formula, system, method, remark, result
a-TiO₂ with a surface OH coverage of 4.1 per nm², "HfCl4 adsorbed on a full inhibitor layer of aniline (bound by aniline + OH* → C6H6N* + H2O; 2.7 per nm²), 1.46 nm² cell", transition-state theory on r2SCAN+rVV10, not checked against measurements; one patch of a glass that a learned potential made; with estimated vibrations, base-10 logarithm of the Arrhenius A factor for non-dissociative desorption in s⁻¹ at 250 °C 17.8
a-Si₃N₄ with an areal density of 4.3 per nm² for NH₂ and 4.3 per nm² for NH, "H2 adsorbed on a full inhibitor layer of butanoic acid (bound by nPrCOOH + NH2* → C4H7O2* + NH3; 4.3 per nm²), 1.16 nm² cell", transition-state theory on r2SCAN+rVV10, this method missed its lab check on layers' densities and losses; one patch of a glass that a learned potential made; the slab has a lower form, base-10 logarithm of the Arrhenius A factor for non-dissociative desorption in s⁻¹ at 250 °C 12.7; log10(k_des/s⁻¹) for molecular desorption at 150 °C 12.8; log10(k_des/s⁻¹) for molecular desorption at 250 °C 12.8; log10(k_des/s⁻¹) for molecular desorption at 350 °C 12.8; log10(k_des/s⁻¹) for molecular desorption at 450 °C 12.7
W(110) (clean surface), "H2 adsorbed on a full inhibitor layer of butanethiol (bound by BuSH → C4H9* + S* + ½ H2; 2.7 per nm²), 1.48 nm² cell", transition-state theory on r2SCAN+rVV10, this method missed its lab check on layers' densities and losses, base-10 logarithm of the Arrhenius A factor for non-dissociative desorption in s⁻¹ at 250 °C 12.1; log10(k_des/s⁻¹) for molecular desorption at 150 °C 12.2; log10(k_des/s⁻¹) for molecular desorption at 250 °C 12.2; log10(k_des/s⁻¹) for molecular desorption at 350 °C 12.2; log10(k_des/s⁻¹) for molecular desorption at 450 °C 12.2
Ru(0001) (clean surface), "RuO4 adsorbed on a full inhibitor layer of benzenethiol (bound by PhSH → C6H5* + S* + ½ H2; 1.9 per nm²), less one molecule per cell,, 1.57 nm² cell", transition-state theory on r2SCAN+rVV10, not checked against measurements; with estimated vibrations, base-10 logarithm of the Arrhenius A factor for non-dissociative desorption in s⁻¹ at 250 °C 17.7
H/Si(100)-(2×1) at one H per dimer atom, "H2 adsorbed, 1.18 nm² cell", transition-state theory on r2SCAN+rVV10, not checked against measurements, base-10 logarithm of the Arrhenius A factor for non-dissociative desorption in s⁻¹ at 250 °C 12.4; log10(k_des/s⁻¹) for molecular desorption at 250 °C 12.9; log10(k_des/s⁻¹) for molecular desorption at 350 °C 12.8; log10(k_des/s⁻¹) for molecular desorption at 450 °C 12.7
methyl-functionalized amorphous SiO₂ (model of SiOCH) with 2.8 Si-CH₃/nm² and 1.4 OH/nm², "H2 adsorbed on a full inhibitor layer of (dimethylamino)trimethylsilane (bound by SiMe3(NMe2) + H* → SiC3H9* + C2H7N; 0.7 per nm²), 1.45 nm² cell", transition-state theory on r2SCAN+rVV10, this method missed its lab check on layers' densities and losses; one patch of a glass that a learned potential made; the slab may have a lower form, base-10 logarithm of the Arrhenius A factor for non-dissociative desorption in s⁻¹ at 250 °C 11.3; log10(k_des/s⁻¹) for molecular desorption at 150 °C 12.0; log10(k_des/s⁻¹) for molecular desorption at 250 °C 11.9; log10(k_des/s⁻¹) for molecular desorption at 350 °C 11.8; log10(k_des/s⁻¹) for molecular desorption at 450 °C 11.7
a-Al₂O₃ with a surface OH coverage of 7.2 per nm², "MoCl5 adsorbed on a full inhibitor layer of (dimethylamino)dimethyl(octyl)silane (bound by SiMe2(nOct)(NMe2) + H* → SiC10H23* + C2H7N; 2.7 per nm²), 1.11 nm² cell", transition-state theory on r2SCAN+rVV10, "not checked against measurements; energies may be too low, as the slab itself rearranged; one patch of a glass that a learned potential made; the slab has a lower form; with estimated vibrations", base-10 logarithm of the Arrhenius A factor for non-dissociative desorption in s⁻¹ at 400 °C 16.5
bare Mo(110), "H2 adsorbed on a full inhibitor layer of methanethiol (bound by MeSH → CH3S* + ½ H2; 7.8 per nm²), 1.54 nm² cell", transition-state theory on r2SCAN+rVV10, this method missed its lab check on layers' densities and losses, base-10 logarithm of the Arrhenius A factor for non-dissociative desorption in s⁻¹ at 250 °C 11.5; log10(k_des/s⁻¹) for molecular desorption at 150 °C 12.1; log10(k_des/s⁻¹) for molecular desorption at 250 °C 12.0; log10(k_des/s⁻¹) for molecular desorption at 350 °C 11.9; log10(k_des/s⁻¹) for molecular desorption at 450 °C 11.8
pristine TiN(100), "H2 adsorbed on a full inhibitor layer of hexamethyldisilazane (bound by SiMe3(NHSiMe3) → Si2C6H18N* + ½ H2; 1.7 per nm²), 1.78 nm² cell", transition-state theory on r2SCAN+rVV10, this method missed its lab check on layers' densities and losses, base-10 logarithm of the Arrhenius A factor for non-dissociative desorption in s⁻¹ at 250 °C 11.2; log10(k_des/s⁻¹) for molecular desorption at 150 °C 11.8; log10(k_des/s⁻¹) for molecular desorption at 250 °C 11.7; log10(k_des/s⁻¹) for molecular desorption at 350 °C 11.6; log10(k_des/s⁻¹) for molecular desorption at 450 °C 11.5